Computed values

θ-Al2O3 in C2/m, No. 12, oxygen–aluminum divacancy, in its lowest form at each charge
functional: r²SCAN
remark: the supercell may bias an open shell's anisotropy; not checked against measurements
dE_f/dε_∥ ((001) biaxial strain, tension positive, charge state +1, EF = E_VBM): 96 meV/%
dE^f/dε under [100] uniaxial tension, charge state +1, EF = EV: 13 meV/%

bixbyite In2O3, aluminum substitutional on indium, in its lowest form at each charge
functional: HSE
remark: the supercell may bias an open shell's anisotropy; not checked against measurements
biaxial strain coefficient of the defect formation energy ((001) plane, tensile positive), lowest value over all orientations, charge state +1, Fermi energy at the valence-band edge: 95 meV/%
max. slope of formation energy vs. (001) biaxial tensile strain across orientational variants of the defect, q = +1, EF = VBM: 137 meV/%
lowest slope of formation energy vs. tensile strain among defect orientations, uniaxial stress along [110], charge +1, Fermi level at the valence band maximum: 20 meV/%
maximum strain derivative of the defect formation energy over orientations, uniaxial tension along [110], charge state +1, Fermi level at the VBM: 72 meV/%

beta-Si3N4, yttrium substitutional on silicon, in its lowest form at each charge
functional: HSE
remark: the supercell may bias an open shell's anisotropy; not checked against measurements
slope of the defect formation energy versus biaxial strain in the (001) plane (tensile positive) for charge state 0: -422 meV/%
lowest slope of formation energy vs. tensile strain among defect orientations, uniaxial stress along [100], charge 0: -204 meV/%
highest slope of formation energy vs. tensile strain among defect orientations, uniaxial stress along [100], charge 0: -60 meV/%

rutile GeO2, oxygen-site vacancy complexed with a fluorine substitutional on oxygen, in its lowest form at each charge
functional: HSE
remark: the supercell may bias an open shell's anisotropy; not checked against measurements
slope of the defect formation energy versus biaxial strain in the (001) plane (tensile positive) for charge state 0: -281 meV/%
∂E_form/∂ε for [100] uniaxial loading with free lateral relaxation, tensile strain positive, charge 0: -77 meV/%

cubic Y2O3 in Ia-3, No. 206, nitrogen substitutional on oxygen, in its lowest form at each charge
functional: HSE
remark: the supercell may bias an open shell's anisotropy; not checked against measurements
min. slope of formation energy vs. (001) biaxial tensile strain across orientational variants of the defect, charge 0: -34 meV/%
max. slope of formation energy vs. (001) biaxial tensile strain across orientational variants of the defect, charge 0: -17 meV/%
lowest slope of formation energy vs. tensile strain among defect orientations, uniaxial stress along [110], charge 0: -30 meV/%
highest slope of formation energy vs. tensile strain among defect orientations, uniaxial stress along [110], charge 0: 4 meV/%

InGaZnO4 in P2/m, Co on Ga's site, with its cations ordered, in its lowest form at each charge
functional: DD-r2SCAN
remark: the spin is unsure; the supercell may bias an open shell's anisotropy; not checked against measurements
dE_f/dε_∥ ((001) biaxial strain, tension positive, charge state +1, EF = E_VBM): -2 meV/%
dE^f/dε under [100] uniaxial tension, charge state +1, EF = EV: -13 meV/%

alpha-quartz SiO2 in P3221, No. 154, platinum substitutional on silicon, in its lowest form at each charge
functional: HSEsol
remark: a doubtful state; the supercell may bias an open shell's anisotropy; depends on the cell's size; not checked against measurements
dE_f/dε_∥ ((001) biaxial strain, tension positive, charge state -1, EF = E_VBM): -112 meV/%
lowest slope of formation energy vs. tensile strain among defect orientations, uniaxial stress along [100], charge -1, Fermi level at the valence band maximum: -82 meV/%
maximum strain derivative of the defect formation energy over orientations, uniaxial tension along [100], charge state -1, Fermi level at the VBM: 5 meV/%

baddeleyite-type HfO2, titanium substitutional on hafnium, in its lowest form at each charge
functional: HSEsol
remark: the supercell may bias an open shell's anisotropy; not checked against measurements
dE_f/dε_∥ ((001) biaxial strain, tension positive, charge state -1, EF = E_VBM): 25 meV/%
dE^f/dε under [100] uniaxial tension, charge state -1, EF = EV: -41 meV/%

monoclinic ZrO2 in P21/c, No. 14, germanium substitutional on zirconium, in its lowest form at each charge
functional: DD-r2SCAN
remark: the supercell may bias an open shell's anisotropy; not checked against measurements
dE_f/dε_∥ ((001) biaxial strain, tension positive, charge state +1, EF = E_VBM): 197 meV/%
dE^f/dε under [100] uniaxial tension, charge state +1, EF = EV: 74 meV/%

cubic Sc2O3, nitrogen substitutional on oxygen, in its lowest form at each charge
functional: DD-r2SCAN
remark: the supercell may bias an open shell's anisotropy; not checked against measurements
biaxial strain coefficient of the defect formation energy ((001) plane, tensile positive), lowest value over all orientations, charge state +2, Fermi energy at the valence-band edge: -138 meV/%
max. slope of formation energy vs. (001) biaxial tensile strain across orientational variants of the defect, q = +2, EF = VBM: 54 meV/%
lowest slope of formation energy vs. tensile strain among defect orientations, uniaxial stress along [110], charge +2, Fermi level at the valence band maximum: -67 meV/%
maximum strain derivative of the defect formation energy over orientations, uniaxial tension along [110], charge state +2, Fermi level at the VBM: 57 meV/%

A-La2O3, carbon substitutional on oxygen, in its lowest form at each charge
functional: DD-r2SCAN
remark: the supercell may bias an open shell's anisotropy; not checked against measurements
slope of the defect formation energy versus biaxial strain in the (001) plane (tensile positive) for charge state 0: -49 meV/%
lowest slope of formation energy vs. tensile strain among defect orientations, uniaxial stress along [100], charge 0: -21 meV/%
highest slope of formation energy vs. tensile strain among defect orientations, uniaxial stress along [100], charge 0: 2 meV/%

rutile SnO2 in P42/mnm, No. 136, nitrogen substitutional on oxygen complexed with a nitrogen substitutional on oxygen, in its lowest form at each charge
functional: HSE
remark: the supercell may bias an open shell's anisotropy; not checked against measurements
dE_f/dε_∥ ((001) biaxial strain, tension positive, charge state -1, EF = E_VBM): -89 meV/%
lowest slope of formation energy vs. tensile strain among defect orientations, uniaxial stress along [100], charge -1, Fermi level at the valence band maximum: -30 meV/%
maximum strain derivative of the defect formation energy over orientations, uniaxial tension along [100], charge state -1, Fermi level at the VBM: -7 meV/%